{"compound": "Ca4Ni4Ga", "space_group": "C2/m", "method": "DFT-r2SCAN", "energy of formation [eV/atom]": -0.22}
{"compound": "ZrTiMoO₆", "space_group": "Cm", "method": "DFT-PBEsol", "energy of formation [eV/atom]": -2.76}